Simulation summary

Q: What does MACE-MPA-0 (machine-learned potential) give for NbMoW5 in Cm (+1.5% biaxial strain in the (001) plane)?
A: The energy relative to the unstrained cell is 10.65 meV/atom and the mean in-plane stress, positive in tension is 6.880 GPa.

Q: What does PBEsol give for ScTiMn4 in F-43m (spins up-up-down-down)?
A: The volume is 13 Å³ per atom.